tetragonal ordered Hf0.5Ti0.5O2 (No. 88) by AM05 (remark: doubtful: it includes the strain energy of another functional's geometry) → energy of mixing from HfO2 and TiO2 in the P42/nmc structure -62.05 meV/atom
SnPbGe2Se4 (Pm) by r2SCAN meta-GGA (remark: doubtful: it includes the strain energy of another functional's geometry) → energy of mixing from SnGeSe2 and PbGeSe2 in the Pmc21 structure 3.598 meV/atom